Computed values

crystal & case & method & remark & result \\
\hline
the gas-phase dissociative ionization e⁻ + MnO3Cl → MnO2Cl + O⁺ + 2 e⁻ & - & ωB97M-V//ωB97X-D3(BJ) & not checked against measurements; unsure, as CCSD(T) disagrees; the double hybrid and the other functionals disagree; a ground state's spin is unsure & thermochemical threshold Eth(0 K) 16.26 eV \\
P21/c monoclinic HfO2 with cation-site Sc (3.12%) and anion-site H (1.56%) & stress-free, Hf31ScO63H SQS supercell, one configuration & PBEsol & not checked against measurements & computed band gap (counting any defect levels) 4.00 eV \\